formula; space group; case; functional; remark; result
CaWON2; P1; -; r²SCAN + SOC; The undoped crystal's own electrons and holes change the coefficient by 10 μV/K or more up to 10¹⁸ per cm³ at 900 K, and the second set's often at heavier doping and lower temperature too. Those values hang on the gap, and on giving electrons and holes the same relaxation time. r2SCAN usually makes a gap too narrow. HSE06 gives these bands a gap of 1.62 eV; "undoped Seebeck coefficient at 600 K in the density-of-states scattering model -337 μV K⁻¹; undoped Seebeck coefficient at 900 K in the density-of-states scattering model -202 μV K⁻¹"
cobalt metastannate; No. 161; -; r²SCAN+U and PBEsol+U; -; "stiffness coefficient c11 326 GPa; stiffness coefficient c12 155 GPa; stiffness coefficient c13 130 GPa; stiffness coefficient c33 269 GPa; stiffness coefficient c44 86.1 GPa; stiffness coefficient c14 0.4 GPa"
HTB-iron trifluoride; No. 63; -; r²SCAN+U; -; "phonon cutoff frequency 653 1/cm; maximum ω_LO(Γ) 653 1/cm; centroid of the phonon DOS 293 1/cm; first-moment Debye temperature 561 K; largest gap in the phonon spectrum 67 1/cm; ZPVE 54.4 meV per atom"
CaMnSe2; No. 166; 300 K; DFT-r2SCAN; -; "lattice contribution to the thermal conductivity parallel to a 2.5 W/(m K); κ_ph ∥ b 2.5 W/(m K); c-axis lattice thermal conductivity 3.1 W/(m K)"
CuAu-ordered In0.5Al0.5As; -; electrons in the conduction band; HSE06 + SOC; -; "maximum PF/τ at 300 K with a Seebeck coefficient of at least 100 μV/K in magnitude 1.3 ×10¹⁰ W/(m K² s); maximum PF/τ at 600 K with a Seebeck coefficient of at least 100 μV/K in magnitude 3.6 ×10¹⁰ W/(m K² s)"
Ba2BiScO5; No. 36; -; DFT-r2SCAN; "has imaginary modes; without LO-TO splitting"; highest optical phonon frequency at Γ 612 1/cm
Y5Mo2O12; No. 31; -; r²SCAN+U; -; heat capacity per unit mass at constant volume and 298 K 0.447 J/(g K)
KMnBr3; No. 62; -; r²SCAN+U+rVV10; -; "rms vibrational amplitude of Br in the a direction at 298 K 0.137 angstrom; rms displacement of Br along the b axis at 298 K 0.129 angstrom; √⟨u_c²⟩ of Br at 298 K 0.133 angstrom"
CdBeTe2; No. 8; -; r²SCAN+rVV10; -; "F_vib(50 K) 33 meV per atom; F_vib(100 K) 27 meV per atom; F_vib(200 K) 4 meV per atom; F_vib(298 K) -30 meV per atom; F_vib(600 K) -175 meV per atom; F_vib(1000 K) -425 meV per atom"
Zn3SeS2; No. 9; -; DFT-r2SCAN; -; ε_s 8.9
Rh3Te8; No. 148; -; DFT-r2SCAN; -; "free-carrier plasma frequency 2.4 eV; rms Fermi velocity √⟨v_F²⟩ 0.42 ×10⁶ m/s; ω_log 13 meV; coupling-weighted RMS phonon energy 15 meV; λ⟨ω²⟩ 81 meV²; phonon energy at which the cumulative electron-phonon coupling λ(ω) reaches half its total 13 meV"
Cd3TeS2; No. 43; 300 K; r²SCAN+rVV10; -; "frequency at 50% cumulative lattice thermal conductivity for 100 nm grains 30 1/cm; frequency at 90% cumulative lattice thermal conductivity for 100 nm grains 90 1/cm"
La2ThS5; No. 62; 300 K; DFT-r2SCAN; -; "phonon thermal conductivity in the a direction inside one 100 nm grain 1.4 W/(m K); b-axis lattice thermal conductivity of a single 100 nm grain 1.9 W/(m K); c-axis κ_ph within one 100 nm crystallite 1.6 W/(m K)"
ZnCl2; P42/nmc; -; r²SCAN+rVV10; -; "Zn-projected ⟨ω_ph⟩ 150 1/cm; Cl-projected ⟨ω_ph⟩ 187 1/cm"
BaSn2; No. 164; holes; r²SCAN + SOC; The undoped crystal's own electrons and holes change the coefficient by 10 μV/K or more up to 10¹⁹ per cm³ at 300 K, up to 10²⁰ at 600 K and up to 10²⁰ at 900 K, and the second set's often at heavier doping and lower temperature too. Those values, of which some even have their sign reversed, hang on the overlap, and on giving electrons and holes the same relaxation time. r2SCAN can close a real gap. HSE06 gives these bands no gap; "thermoelectric power at 600 K and a carrier density of 1e+18 cm⁻³ 20 μV K⁻¹; thermoelectric power at 600 K and a carrier density of 1e+19 cm⁻³ 33 μV K⁻¹; thermoelectric power at 600 K and a carrier density of 1e+20 cm⁻³ 78 μV K⁻¹"
ZnAlAsSe; No. 160; 300 K; DFT-r2SCAN; -; "median free path of the heat carriers 95 nm; median phonon group velocity (heat-carrying modes) 2.5 km s⁻¹; thermal-conductivity-weighted median phonon lifetime 40 ps"